K2LiAs [Cmcm, orthorhombic] by r²SCAN+rVV10 -> magnetization M 0.00 μB per atom